Simulation summary

| Crystal | System | Theory | Remark | Energy of dissociation at 0 K [eV] |
|---|---|---|---|---|
| gas-phase dissociation Hf(NH2)2(NMe2)2⁺ → Hf(NH2)(NMe2)2⁺ + NH2 | - | ωB97M-V//ωB97X-D3(BJ) | not checked against measurements | 2.97 |
| gas-phase dissociation MoCl(PMe3)⁺ → MoCl⁺ + PMe3 | - | ωB97M-V//ωB97X-D3(BJ) | not checked against measurements | 3.17 |
| gas-phase dissociation SnMeCl3⁺ → SnCl3 + CH3⁺ | - | ωB97M-V//ωB97X-D3(BJ) | not checked against measurements | 2.19 |
| gas-phase dissociation GaH3(SMe2)⁺ (in loosely held pieces) → GaH2(SMe2)⁺ + H | - | ωB97M-V//ωB97X-D3(BJ) | not checked against measurements; DFT may falsely share the charge between the ion's pieces | 0.35 |
| gas-phase reaction Mo(C2H4)⁺ → Mo + C2H4⁺ | - | ωB97M-V//ωB97X-D3(BJ) | not checked against measurements | 4.69 |
| gas-phase dissociation Ta(NtBu)(NMe2)2⁺ → Ta(NMe2)2 + NtBu⁺ (rearranged) | - | ωB97M-V//ωB97X-D3(BJ) | not checked against measurements | 5.88 |
| gas-phase dissociation Te(OH)(OEt)⁻ → Te(OH)⁻ + OEt | - | ωB97M-V//ωB97X-D3(BJ) | not checked against measurements; a structure keeps a stray imaginary mode | 1.59 |
| formation of the ZnCl2⁻ product ion from gas-phase ZnCl2(CO)⁻ by CO loss | - | ωB97M-V//ωB97X-D3(BJ) | not checked against measurements | 0.38 |
| gas-phase dissociation MoCpMe⁺ → MoMe + Cp⁺ | - | ωB97M-V//ωB97X-D3(BJ) | not checked against measurements | 5.49 |
| the gas-phase dissociation CHF=CF⁺ → C2F2 + H⁺ | parent molecule: 1,2-difluorovinyl radical | ωB97M-V//ωB97X-D3(BJ) | not checked against measurements; a ground state's spin is unsure | 6.50 |
| gas-phase dissociation tmeda⁺ → (CH3)2NCH2CH2 + NMe2⁺ | parent molecule: tetramethylethylenediamine | ωB97M-V//ωB97X-D3(BJ) | not checked against measurements; a ground state's spin is unsure; the ion is taken intact, though it has a lower isomer | 4.90 |
| gas-phase reaction GeFBr⁻ → GeF⁻ + Br | - | ωB97M-V//ωB97X-D3(BJ) | not checked against measurements | 3.83 |